{"compound": "ScSeF", "space_group": "P63mc, #186", "method": "r²SCAN", "reciprocal of the direction-averaged inverse hole effective mass [m_e]": 1.067, "arithmetic mean of the Voigt and Reuss shear moduli [GPa]": 38.64, "isotropic Young's modulus in the Voigt–Reuss–Hill (VRH) scheme [GPa]": 100.6, "C11 [GPa]": 139.1, "C12 [GPa]": 60.38}
{"compound": "Al2Tl2SeS3", "space_group": "C2/m, #12", "method": "r²SCAN", "reciprocal of the direction-averaged inverse hole effective mass [m_e]": 1.130}